{"compound": "InTi₂W", "space_group": "P4/mmm, no. 123", "system": "+3% [110] uniaxial strain", "method": "MS2", "calculated band gap [eV]": 0.00}
{"compound": "tellurium(IV) oxide", "space_group": "C2, no. 5", "system": "+3% equibiaxial strain in (100)", "method": "DFT-PBEsol", "remark": "doubtful: it relaxed to a cell whose proportions differ from the given one's by over 8%", "calculated band gap [eV]": 2.76, "measured": "unstrained TeO2 (amorphous): optical gap 3.79 eV (UV optical absorption)"}
{"compound": "AuPdZn", "space_group": "Cm, no. 8", "system": "-0.75% equibiaxial strain in (001)", "method": "DFT (LDA)", "calculated band gap [eV]": 0.00}
{"compound": "Hf₃SSe₂Te₃", "space_group": "P3m1, no. 156", "method": "HSE06+D3(BJ)", "calculated band gap [eV]": 0.00}
{"compound": "CoNi₃SnY", "space_group": "P2/m, no. 10", "method": "DFT-HSE06", "calculated band gap [eV]": 0.00}
{"compound": "BeCN₂", "space_group": "I4̄2d, no. 122", "system": "external pressure of 6 GPa", "method": "evGW0@PBEsol", "calculated band gap [eV]": 6.86}
{"compound": "CaCu₄In", "space_group": "F4̄3m, no. 216", "system": "uniaxial ε_[001] = +1.5%, ε⊥ = 0", "method": "DFT-HSE06", "calculated band gap [eV]": 0.00}
{"compound": "CdZn2PBr3", "space_group": "Pm", "method": "GW (G0W0 from r²SCAN)", "calculated band gap [eV]": 3.08}
{"compound": "Al₂As₃Ga₂P", "space_group": "Fmm2, no. 42", "system": "+0.75% equibiaxial strain in (001)", "method": "DFT-r2SCAN", "calculated band gap [eV]": 1.58}
{"compound": "AlB₃N₄", "space_group": "P4̄3m, no. 215", "method": "DFT-HSE06", "calculated band gap [eV]": 4.97}
{"compound": "ordered Ga₀.₇₅Al₀.₂₅N", "space_group": "P3m1, no. 156", "system": "under biaxial strain of +2.4% in the (0001) plane, other dimensions fixed", "method": "mBJ", "calculated band gap [eV]": 3.21, "measured": "Ga0.75Al0.25N (alloy): optical gap 4.2 eV (film, nanostructure, 10 K, approximate absorption edge, waveguide layer in GaN quantum dot heterostructure, photoluminescence excitation)"}
{"compound": "CsNaSe", "space_group": "P4/nmm, no. 129", "system": "constrained to the RbNaSe lattice", "method": "DFT-r2SCAN", "calculated band gap [eV]": 2.94}